Calculated properties

Crystal; Space group; Case; Theory; Substitution energy E_sub [eV]
Cu4BaP2; C2/m, No. 12; As incorporated on the P sublattice, 1-in-10 replacement; r2SCAN; 0.2
AlIn2Sc5N8; C222, No. 21; C incorporated on the N sublattice (next to 1 Al, 1 In and 4 Sc), 1-in-16 replacement; r²SCAN+rVV10; 4.0